Simulation summary

As₄Ca₂P₃V₁₂ in P-6 | PBE | E_f -0.64 eV/atom
As₂In₃P in P3m1 | PET-MAD-S 1.6 (machine-learned potential) | E_f -0.37 eV/atom
MoTe₄Ti in P-3m1 | rev-vdW-DF2 | E_f -0.42 eV/atom
AuCuLi₄Sb₂ in R3m | PET-OMat-S (machine-learned potential) | E_f -0.48 eV/atom